Computed values

In$_2$KO$_3$ (I4/mmm, no. 139) was studied in r²SCAN, where its formation energy equals -1.63 eV per atom.
Within HSE, GaRbSi₇Te₁₂ (#1) is found to have a formation energy of -0.25 eV per atom.